Simulation summary

crystal; space group; case; theory; result
HfSnS4; No. 12; biaxial ε∥ = +1.5%, (100) plane; HSE06+D3; "maximum first-shell Sn–neighbour separation r_max 2.608 angstrom; lattice strain perpendicular to the (100) planes -0.844 %"
orthorhombic Ti3Sn; -; 8 GPa; r²SCAN; "maximum first-shell Sn–neighbour separation r_max 2.996 angstrom; relative volume variation -5.569 %"
Cu2SnGeO6; No. 25; -; r2SCAN+D3(BJ); maximum first-shell Sn–neighbour separation r_max 1.981 angstrom
Pb2CSn; Ama2; +1% biaxial strain in the (001) plane; r²SCAN; "maximum first-shell Sn–neighbour separation r_max 2.143 angstrom; lattice strain perpendicular to the (001) planes -0.328 %"
Cu4ZnCdSn2S8; No. 5; biaxial ε∥ = -1%, (001) plane; HSE; "maximum first-shell Sn–neighbour separation r_max 2.425 angstrom; lattice strain perpendicular to the (001) planes 0.798 %"
SnPtS2Te2; No. 44; -; r²SCAN; maximum first-shell Sn–neighbour separation r_max 2.915 angstrom
ZnSnSCl2; No. 63; under uniaxial strain of -1.6% in the [001] direction; r2SCAN+rVV10; "maximum first-shell Sn–neighbour separation r_max 2.831 angstrom; ⟨ε⊥⟩ 0.581 %"
Cd4SnSiO8; No. 10; 4.5 GPa; r²SCAN; "maximum first-shell Sn–neighbour separation r_max 2.065 angstrom; relative volume variation -2.572 %"